Calculated properties

| Compound | Symmetry | Case | Functional | Remark | Result |
|---|---|---|---|---|---|
| SrPt$_3$Si$_2$ | P6$_3$/mmc | iridium at the platinum position (7-fold site), 1 in 18 | HSE06 | doubtful | electronic DOS in a window of about ±0.4 eV centered on the Fermi energy 0.361 states/eV per atom |
| Hf$_2$FeIr$_2$CoGa$_2$ | P$\bar{4}$m2 | neutral cobalt vacancy, 32-atom cell | N12 | doubtful | electronic DOS in a window of about ±0.4 eV centered on the Fermi energy 0.337 states/eV per atom; spin polarisation in the vicinity of the Fermi level 10.09 %; total magnetization of the cell 1.336 Bohr magnetons |
| Y$_4$Sc$_4$CdIn$_{23}$ | I4/mmm | - | HISS | - | electronic DOS in a window of about ±0.4 eV centered on the Fermi energy 0.359 states/eV per atom |
| TiTa3V8 | P3m1 | neutral V vacancy (site 2 of 4), 36-atom cell | r2SCAN+SOC | - | electronic DOS in a window of about ±0.4 eV centered on the Fermi energy 1.180 states/eV per atom |
| Hf3Ta2C5 | C2/m | neutral Hf-on-Ta antisite, 30-atom cell | PBEsol | - | electronic DOS in a window of about ±0.4 eV centered on the Fermi energy 0.242 states/eV per atom |
| Sr$_3$Rh$_4$Bi$_4$ | I$\bar{4}$2m | - | BEEF-vdW | - | electronic DOS in a window of about ±0.4 eV centered on the Fermi energy 0.746 states/eV per atom; spin polarisation in the vicinity of the Fermi level 5.73 %; largest local spin magnetic moment μ$_{spin}$ 0.274 Bohr magnetons |
| BaLaZn$_4$ | P6/mmm | calcium at the barium position, 11.1% Ca | vdW-DF3-opt2 | - | electronic DOS in a window of about ±0.4 eV centered on the Fermi energy 0.778 states/eV per atom |
| AgCu$_8$In$_3$ | P3m1 | neutral copper vacancy (site 2 of 4), 36-atom cell | r2SCAN | - | electronic DOS in a window of about ±0.4 eV centered on the Fermi energy 0.304 states/eV per atom |
| Ir$_3$Cu$_2$ | R$\bar{3}$m | - | PBEsol | - | electronic DOS in a window of about ±0.4 eV centered on the Fermi energy 0.880 states/eV per atom |
| LaYPd$_2$ | P4/mmm | neutral antisite palladium on the yttrium sublattice, 32-atom cell | HSE06 | - | electronic DOS in a window of about ±0.4 eV centered on the Fermi energy 0.536 states/eV per atom |
| Cs$_2$IrClBr$_5$ | I4mm | - | MS-B86bl | - | electronic DOS in a window of about ±0.4 eV centered on the Fermi energy 0.628 states/eV per atom; spin polarisation in the vicinity of the Fermi level -41.48 %; largest local spin magnetic moment μ$_{spin}$ 0.617 Bohr magnetons |
| Hf$_2$ZrVMn$_2$Si$_4$ | Cm | - | WC | - | electronic DOS in a window of about ±0.4 eV centered on the Fermi energy 0.775 states/eV per atom |
| Hf2TiNi4Si4 | Immm | Ag substituting for Ni, 1 in 12 | TM | - | electronic DOS in a window of about ±0.4 eV centered on the Fermi energy 0.435 states/eV per atom |
| Hf2Ta2V3C7 | R-3m | Zr substituting for Ta, 16.7% Zr | PBEsol | - | electronic DOS in a window of about ±0.4 eV centered on the Fermi energy 0.399 states/eV per atom |
| Ru$_2$PtNiAl$_4$ | P4mm | manganese at the ruthenium position (14-fold site), 1 in 8 | r2SCAN+rVV10 | doubtful | electronic DOS in a window of about ±0.4 eV centered on the Fermi energy 0.341 states/eV per atom; total magnetization of the cell 3.612 Bohr magnetons |
| Hf2TiV2Se10 | P-3m1 | neutral V-on-Hf antisite, 45-atom cell | rVV10 | - | electronic DOS in a window of about ±0.4 eV centered on the Fermi energy 0.546 states/eV per atom; spin polarisation in the vicinity of the Fermi level 61.51 %; total magnetization of the cell 7.899 Bohr magnetons; largest local spin magnetic moment μ$_{spin}$ 1.382 Bohr magnetons |
| LaRhZn$_{11}$ | P$\bar{1}$ | neutral hydrogen in an interstitial position, 26-atom cell | r2SCAN+D3(BJ) | - | electronic DOS in a window of about ±0.4 eV centered on the Fermi energy 0.312 states/eV per atom |
| Hf$_2$ZrTi$_3$Sn$_3$ | Amm2 | - | r2SCAN | - | electronic DOS in a window of about ±0.4 eV centered on the Fermi energy 0.642 states/eV per atom; energy relative to the composition-weighted average of ZrTiSn and HfTiSn in their P$\bar{6}$2m forms 0.335 meV per atom |
| Y$_2$HfP$_3$ | I4/mmm | - | rev-vdW-DF2 | - | electronic DOS in a window of about ±0.4 eV centered on the Fermi energy 0.272 states/eV per atom |
| W$_3$GeSi$_5$ | Fmm2 | niobium at the tungsten position (next to 3 Ge and 7 Si), 8.33% Nb | rVV10 | - | electronic DOS in a window of about ±0.4 eV centered on the Fermi energy 0.189 states/eV per atom |
| Cu2Sb-type MnAlGe | P4/nmm | tin at the germanium position, 25% Sn | HSE06 | - | electronic DOS in a window of about ±0.4 eV centered on the Fermi energy 0.297 states/eV per atom; spin polarisation in the vicinity of the Fermi level -16.72 %; total magnetization of the cell 14.45 Bohr magnetons; largest local spin magnetic moment μ$_{spin}$ 3.905 Bohr magnetons |
| LaIr$_2$PdAl$_4$ | R$\bar{3}$m | gallium at the aluminum position (13-fold site), 1 in 16 | PBEsol | - | electronic DOS in a window of about ±0.4 eV centered on the Fermi energy 0.403 states/eV per atom |
| ScPdSn | P$\bar{6}$2c | neutral antisite scandium on the palladium sublattice (10-fold site), 36-atom cell | PBEsol | - | electronic DOS in a window of about ±0.4 eV centered on the Fermi energy 0.516 states/eV per atom |
| Hf$_8$CN$_5$ | Cm | - | MS-B86bl | - | electronic DOS in a window of about ±0.4 eV centered on the Fermi energy 0.458 states/eV per atom |